GaAl2N3 (space group C222, #21) by PET-OMAD-S (machine-learned potential) → bulk modulus B_0 190 GPa
Hg4Zn2S3Se3 (space group P3m1) by Stillinger-Weber (force field) → bulk modulus B_0 67 GPa
Sc2Ga2AlN5 (space group R3m) by GGA-PBEsol → bulk modulus B_0 227 GPa
InHgF3 (space group Pm-3m, #221) by GGA-PBEsol → bulk modulus B_0 63 GPa
AuSn (space group P-6m2, #187) by GGA-PBEsol → bulk modulus B_0 74 GPa
Mg2Ge2As3P (space group C2, #5) by GGA-PBEsol → bulk modulus B_0 60 GPa
IrNiGe (space group P4/nmm, #129) by GGA-PBEsol → bulk modulus B_0 236 GPa
Y2Cu2Sn (space group Cmmm, #65) by r²SCAN → bulk modulus B_0 79 GPa